Calculated properties

Crystal & Space group & System & Theory & Remark & Result \\
\hline
NdRhIn2 & Cmcm & - & SevenNet-l3i5 (machine-learned potential) & - & cell volume per atom 23 Å³/atom \\
orthorhombic In$_3$ZrHf$_2$ & Cmmm & - & HISS & - & mean density of states in a window of roughly ±0.2 eV centred on E$_F$ 0.452 states/eV per atom \\
rhombohedral Sr$_2$PCl & R-3m & same cell size and shape as Ba$_2$PCl & HSE06@PBE & - & theoretical smallest direct gap 2.279 eV \\
orthorhombic Ga$_4$NSb$_3$ & Pmm2 & - & PBEsol & without LO-TO splitting & highest-frequency Γ mode without LO–TO splitting 528 cm-1 \\